Computed values

Crystal & Symmetry & Theory & Remark & Maximum zone-center phonon frequency (no LO-TO splitting) [1/cm] \\
\hline
TiBiS2 & P-6m2 & DFT-PBEsol & without LO-TO splitting & 412 \\
Ga3Pd2Sr & P6/mmm & DFT-PBEsol & without LO-TO splitting & 231 \\